When tetragonal NbWSi<sub>4</sub> in P4/nmm is calculated with GGA-PBEsol, the heat of formation is -0.51 eV per atom. We ran SevenNet-0 (machine-learned potential) on tetragonal Ga<sub>5</sub>Rh<sub>4</sub>Ru in P4/mmm and found that its heat of formation is -0.65 eV per atom. We ran r2SCAN+rVV10 on Co6N in P-31m (remark: doubtful: it includes the strain energy of another functional's geometry) and found that its heat of formation is 0.06 eV per atom. When cubic Cu<sub>4</sub>ZrIn in F-43m is calculated with MACE-MPA-0 (machine-learned potential), the heat of formation is -0.15 eV per atom.